First-principles data

formula; case; theory; remark; result
monoclinic hafnia; Niᵢ, charge +2, atom: Hf with 7 O at 2.06 to 2.21 Å and 1 Ni at 2.52 Å, 2.5 Å from the defect; r²SCAN ΔSCF; "such values missed their lab check, which had only other elements; the frozen core may make Hf's shifts 10 to 20% too large"; "binding-energy shift of the Hf 4f photoemission peak from its position in the defect-free material 0.37 eV; initial-state contribution to the Hf 4f core-level shift relative to the perfect crystal 0.47 eV; final-state contribution to the Hf 4f core-level shift relative to the perfect crystal -0.10 eV"
amorphous HfO₂ on an amorphous SiO₂ substrate; "Hf atom (bonded to 7 O at 2.04 to 2.25 Å; 6.1 Å into the amorphous HfO2 from the interface) in a stack"; HSE06 ΔSCF; "atoms' shifts narrowly missed their lab check; one small model of the interface; the frozen core made Hf's shifts 21% too large in test molecules"; Hf 4f binding energy shift relative to the average inside the amorphous HfO₂ -0.04 eV